| Formula | Symmetry | Functional | Result |
|---|---|---|---|
| Ti-Ni-Ru compound Ti<sub>5</sub>NiRu<sub>4</sub> | P4/mmm | DFT (r2SCAN) | average Ti Bader charge 1.42 e; average Ni Bader charge -1.22 e; average Ru Bader charge -1.47 e |
| zinc iron selenide (Zn<sub>4</sub>FeSe<sub>5</sub>) | Cm | DFT (r2SCAN) | separation of the two highest valence bands in the VBM spin channel 0.75 eV |